DFT results

AlAuNi2Sb2 (space group R3m), -2.4% (0001) biaxial strain / MACE-MPA-0 (machine-learned potential) / E(ε) − E(0): 8.307 meV/atom / average in-plane normal stress (+ tensile, − compressive): -3.073 GPa
BiO3Sc (space group P3m1) / DFT-PBE / calculated E_gap: 1.43 eV
Co5PtSi3 (space group Amm2) / DFT (LDA) / DOS within ~0.2 eV of EF: 1.106 states/eV per atom / spin polarization near EF: -43.72 % / maximum local spin moment: 0.832 μB
SSeZn2 (space group P3m1), +1% (0001) biaxial strain / DFT-PBEsol / E(ε) − E(0): 1.588 meV/atom / average in-plane normal stress (+ tensile, − compressive): 1.368 GPa
PbSiSn2 (space group P-4m2) / PW91 / second-order elastic constant C44: 24.64 GPa / ν_VRH: 0.289 / longitudinal wave velocity of the polycrystalline aggregate: 3.328 km s⁻¹ / polycrystalline transverse sound velocity: 1.813 km s⁻¹ / elastic Debye temperature θD: 186.2 K
MgIn2GeO6 (space group P-6m2), at 8 GPa / DFT (LDA) / a-axis length: 3.365 Å / unit-cell parameter c: 11.25 Å / density: 6.360 g/cc / mean distance to the closest neighbouring atom: 1.914 Å / min. O–1NN distance: 1.751 Å / d_max from O to its first coordination shell: 2.041 Å
LaLuTa2O8 (space group C2), -3.6% biaxial strain in the (100) plane / HSE06@PBE / calculated E_gap: 5.84 eV
CsCl-type IK, +2.4% (110) biaxial strain, out-of-plane dimension fixed / rSCAN / conduction-band effective mass: 0.31 mₑ; vs observed: unstrained IK (NaCl structure, Fm-3m): electron mass 0.398 m_e (band mass, not polaron mass)